Crystal; Symmetry; Method; Result
Sc4Y2Ge3O2; I4/mmm; r²SCAN; "magnetisation 0.047 T; spin polarisation at Fermi level 13 %"
LiBaPuS3; P21/m; r2SCAN+rVV10; magnetisation 0.38 T
sodium calcium europium fluoride NaCa2EuF8; I4/mmm; r²SCAN; magnetisation 0.43 T
magnesium manganese hafnium oxide Mg2MnHfO6; R3; r2SCAN+U; magnetisation 0.34 T
Co-Ni-Al compound Co5NiAl6; Cmmm; r²SCAN; "magnetisation 0.006 T; spin polarisation at Fermi level -10 %"
magnesium mercury fluoride MgHgF6; R-3; r²SCAN; magnetisation 0.22 T
Sr-Ca-La-Ru compound SrCa2LaRu; P4/mmm; r²SCAN; "magnetisation 0.046 T; spin polarisation at Fermi level -5 %"
eta-Co2W4C; -; r²SCAN; "magnetisation 0.24 T; spin polarisation at Fermi level 35 %"
Cr2NbSe6; C2/m; r2SCAN+rVV10; "magnetisation 0.31 T; spin polarisation at Fermi level 40 %"
cerium iridium iodide Ce3IrI3; I4_132; r2SCAN+rVV10; "magnetisation 0.072 T; spin polarisation at Fermi level -9 %"
copper manganese oxide Cu7Mn11O24; P1; r2SCAN+U; "magnetisation 0.96 T; spin polarisation at Fermi level 100 %"
Ce-Pt-Al compound CePtAl; Pnma; r²SCAN; "magnetisation 0.21 T; spin polarisation at Fermi level 64 %"